Calculated properties

Cr5F12 (C222, #21) (element: Cr) was studied in r2SCAN+U+V (U and V by linear response), where its largest moment of an atom by r2SCAN+U+V equals 3.16 μB. Within r2SCAN+U+V (U and V by linear response), CoF3 (C2/c, #15) (element: Co) is found to have a largest moment of an atom by r2SCAN+U+V of 3.15 μB. Li3Fe2V3O8 (P-1) was studied in r2SCAN+U+V (U and V by linear response), where its largest moment of an atom by r2SCAN+U+V equals 3.45 μB. Within r2SCAN+U+V (U and V by linear response), LiNiFeCl6 (Pnn2, #34) (element: Fe) is found to have a largest moment of an atom by r2SCAN+U+V of 4.13 μB. rhombohedral Fe2(SO4)3 (element: Fe) was studied in r2SCAN+U+V (U and V by linear response), where its largest moment of an atom by r2SCAN+U+V equals 4.13 μB. Within r2SCAN+U+V (U and V by linear response), LiMnCrF6 (P4_2nm, #102) (element: Mn) is found to have a largest moment of an atom by r2SCAN+U+V of 4.26 μB. Within r2SCAN+U+V (U and V by linear response), KCoO2 (I-42d, #122) (element: Co) is found to have a largest moment of an atom by r2SCAN+U+V of 2.85 μB. Within r2SCAN+U+V (U and V by linear response), Rb2MoF6 (P-3m1, #164) (element: Mo) is found to have a largest moment of an atom by r2SCAN+U+V of 1.09 μB.